Calculated properties

## the reaction Al(CH3)2Cl* → Al(CH3)2* + Cl* on Al-terminated Al3Ti(110) precovered with 3.6 CH3CH(CH3)O per nm², 1.4 nm² cell
harmonic transition-state theory on rev-vdW-DF2 results
remark: this method missed its lab check on clean surfaces' barriers; the saddle has no imaginary mode on a rigid slab; the layer rearranges into a higher form than its reference, and a lower one may exist; any barrier to entering the layer is left out; may be too fast, as any rise to the separated fragments isn't counted
decadic logarithm of the reactive sticking coefficient at 300 °C in the absence of blocking by the layer: -3.2

## hydroxylated m-HfO2(-111) with 2.3 terminal OH, 2.3 bridging OH and 2.3 H2O per nm², F atom (bonded to 2 Hf of the surface; accepting an H bond from O) of reacted hexafluorobutadiene (split into F (on Hf) and C4F5 (on O)), coverage = 0.76/nm2
r²SCAN on r²SCAN+rVV10 geometries results
remark: other products may be lower
ground-state Bader charge of F: -0.78 e
Bader charge of F with the core hole (hole charge included): -0.03 e
change in adsorbate Bader electron population from the ground state to the core-hole state (overestimates electron transfer): 0.17

## zinc-blende SiGe, nickel-on-silicon substitution (NiSi), an ordered alloy, charge -1, spin 1/2, about Cs symmetry, nucleus: Ge with 4 Si at 2.40 Å, 6.1 Å from the atom with the most spin, mean of 2 alike
DD-PBE0 on HSE06 geometries results
remark: not the lowest state that a search found; not HSE06's ground state; the isotropic part lacks core polarization
isotropic ⁷³Ge hyperfine constant: -8.19 MHz
⁷³Ge axial hyperfine parameter b (defined by A∥ = a + 2b): -1.40 MHz

## amorphous indium-zinc oxide (5:1 In:Zn), O atom (bonded to 3 In at 2.04 to 2.12 Å), defect-free quenched configuration #3
LAK on r²SCAN geometries results
remark: such values missed their lab check; a learned potential made the glass
oxygen-17 quadrupolar coupling C_Q: 4.24 MHz